Computed values

According to optB86b-vdW on r²SCAN geometries, palladium diffusion by exchange with a vacancy in TaSi2 (tantalum disilicide) in P6222, No. 180 (replacing silicon, with a silicon-site vacancy as its partner) (remark: the same calculation in r2SCAN missed its lab check) has an activation energy for diffusion with a frozen-in vacancy concentration of 0.73 eV.

At the HSE06 ΔSCF level, a Si atom (bonded to 4 N at 1.77 to 1.91 Å; 3.5 Å from the defect's centre; 1.4 Å into the amorphous Si3N4 from the interface at the N face (000-1) of GaN) at interstitial H (charge +1; 0.2 Å into the amorphous Si3N4 from the interface at the N face (000-1) of GaN) in a stack of Si3N4/GaN structure with polar interfaces (remark: atoms' shifts narrowly missed their lab check; one small model of the interface; the frozen core made Si's shifts 12% too large in test molecules) shows a Si 2p core-electron binding energy shift (ΔCEBE), zeroed at the interior average of the amorphous Si3N4 film without the defect of 1.19 eV.

At the HISS level, the oxygen vacancy with 2 added fluorine atoms near the interface of Al2O3 deposited on 4H-SiC(0001) (d = 0.8 Å into a-Al2O3 from interface 1, 4H-SiC(0001) Si face / a-Al2O3) (remark: one site in one model; a lower structure may be missing; includes a wider rearrangement of the stack; not checked against measurements) shows a binding energy (positive if bound) relative to 2 free F atoms (Fermi level at the VBM of 4H-SiC) of 8.25 eV.

At the HSE06 level, a nearest-neighbor v_C–N_C pair in 4H-silicon carbide (C(h) and C(k) sites, total magnetization 1 μ_B (q = 0) and 0 μ_B (q = -1)) (remark: such values missed their lab check) shows a reorganisation energy λ for q = 0, starting at the q = -1 equilibrium geometry of 0.47 eV, a Huang–Rhys factor on the q = 0 potential energy surface, starting from the q = -1 structure of 9.0, an effective phonon energy at charge 0, 0/-1 configuration coordinate of 46 meV, a reorganisation energy λ for q = -1, starting at the q = 0 equilibrium geometry of 0.51 eV, a Huang–Rhys factor on the q = -1 potential energy surface, starting from the q = 0 structure of 8.8 and an effective phonon energy at charge -1, 0/-1 configuration coordinate of 52 meV.

At the optB88-vdW//rev-vdW-DF2 level, the reaction SiH3CH3* → CH3* + SiH3* on Si-terminated tetragonal MoSi2(112) precovered with 12.1 O per nm² (1.24 nm² cell) (remark: the same calculation in rev-vdW-DF2 missed its lab check on clean surfaces' barriers; the layer has a lower arrangement that the search missed; the surface itself rearranges; may include a further rebuilding of the surface; only an estimate, as no saddle converged; it binds differently on the clean surface) shows a TS energy shift, covered minus clean surface, gas-referenced of -0.26 eV.

According to optB88-vdW//rev-vdW-DF2, the reaction Ir(Me-amd)(CO)2* → Ir(CH3NC(CH3)NCH2)(CO)2* + H* on Ir(111) precovered with 6.2 CN per nm² (1.61 nm² cell, Me-amd: N,N'-dimethylacetamidinate) (remark: the same calculation in rev-vdW-DF2 missed its lab check on clean surfaces' barriers; the layer rearranges into a higher form than its reference, and a lower one may exist; the search may have missed a lower arrangement of the layer; the top lies below the separated reactants or products) has an Ea from the adsorbed reactant of 0.92 eV, a reverse barrier referenced to the products adsorbed separately of -0.11 eV and an apparent activation energy relative to the gas-phase reactant of -3.27 eV.

At the PBEsol at r²SCAN's lattice level, a nearest-neighbor v_Al–Si_Al pair in α-aluminium oxide in R-3c, No. 167 (charge 0, C3 symmetry, atom: the defect's Si, with 6 O as neighbours) shows an Einstein wavenumber ν̃_E in the stiffest direction with the remaining atoms held fixed of 499 1/cm.

At the HSE06 on r²SCAN geometries level, an O atom (bonded to 4 In; 3.44 Å from the defect) at an O vacancy holding one H (charge +1; as H on metal; the missing O was bonded to 3 In; nearest metals In at 2.2 Å, In at 2.5 Å, In at 2.6 Å, In at 2.8 Å and Ga at 3.0 Å) in a-InGaO (In:Ga = 3:1) (remark: such values missed their lab check; a learned potential made the glass) shows a ¹⁷O C_Q of -1.54 MHz.